Within PBE, HfO<sub>2</sub> (space group Pca2<sub>1</sub>, orthorhombic) (biaxially strained by -2% in the (001) plane) is found to have a maximum distance from Hf to its first-shell neighbors of 2.215 Å and an out-of-plane strain normal to (001) of 1.249 %.